DFT results

## wurtzite Zn₀.₆₇Mg₀.₃₃O doped with In (8.33% of cation sites), charge-compensated by cation vacancies (4.17% of cation sites), fully relaxed, single Zn₂₆Mg₁₆In₄O₄₈ SQS, single domain
r2SCAN+rVV10 results
remark: not checked against measurements
piezoelectric modulus e33: 2.57 C/m2
piezoelectric modulus e31: -0.55 C/m2
piezoelectric modulus e15: -0.35 C/m2
substrate-clamped piezoelectric coefficient (e31,f): -3.19 C/m2

## polar orthorhombic (Pca21) HfO₂ with 12.5% Ce on the cation sites, the dopants filling adjacent cation planes in turn, normal to the b axis, no applied stress, Hf₂₈Ce₄O₆₄ model cell, single-domain crystal, axis convention: 1 the longest axis, 3 parallel to P on the fluorite-referenced branch
LDA results
remark: not checked against measurements
piezoelectric modulus e33: -1.77 C/m2
piezoelectric modulus e31: -1.02 C/m2
piezoelectric modulus e32: -1.15 C/m2
piezoelectric modulus e15: -0.07 C/m2
piezoelectric modulus e24: 0.74 C/m2